Calculated properties

With PBEsol, we obtain for alpha-quartz SiO₂ [P3₂21, trigonal] a relative energy vs. the P41212 polymorph of 1.50 meV per atom. With AM05, we obtain for hexagonal GeO₂ (remark: doubtful: it includes the strain energy of another functional's geometry) a relative energy vs. the P41212 polymorph of 0.45 meV per atom. Calculations on HS [F-43m] with PET-OMat-S (machine-learned potential) (remark: doubtful: it includes the strain energy of another functional's geometry) yield a relative energy vs. the P41212 polymorph of 951.4 meV per atom. Calculations on SnF₂ [Fm3̄m, cubic] with SevenNet-l3i5 (machine-learned potential) yield a relative energy vs. the P41212 polymorph of 72.60 meV per atom. Calculations on CO₂ [P3₁21, trigonal] with PW91 (remark: doubtful: it includes the strain energy of another functional's geometry) yield a relative energy vs. the P41212 polymorph of 93.13 meV per atom. Calculations on TeO2 [P212121] with SevenNet-l3i5 (machine-learned potential) yield a relative energy vs. the P41212 polymorph of 1.56 meV per atom.